Computed values

Crystal & Space group & System & Method & Result & measured \\
\hline
10^17.7 cm⁻³ Zn-doped GaSe from growth at 900 °C and anion share 1 & - & - & HSE06 defect energies in mass action & common logarithm of the number of holes per cubic centimeter 16.09; compensating charge density (log10 of the value in cm⁻³) 15.2; log10 of the solubility limit in cm⁻³ 17.78; dopant chemical potential relative to saturation -0.0338 eV & - \\
BaCu$_2$Ga & No. 166 & (0001) surface & PBE & specific surface energy 0.65 J/m² & - \\
zinc orthovanadate & No. 44 & - & r²SCAN & density 4.78 g/cm^3; cohesive energy E$_c$ 4.89 eV atom⁻¹ & Zn3V2O8 (Cmce): density 5000 kg/m³ \\
AuSbTe$_4$ & No. 10 & - & r²SCAN+rVV10 & heat of formation -0.05 eV atom⁻¹ & - \\